Simulation summary

* cobalt platinum nickel silicide CoPtNi2Si4 (P21/m), biaxial ε∥ = +1.6%, (001) plane: revPBE mean density of states in a window of roughly ±0.4 eV centred on EF 0.309 states/eV per atom
* niobium vanadium chromium nitride Nb4VCr2N7 (C2/m): vdW-DF-cx (remark: doubtful) mean density of states in a window of roughly ±0.4 eV centred on EF 0.510 states/eV per atom, spin polarization around the Fermi energy -4.52 %, maximum atom-resolved spin moment 2.005 μ_B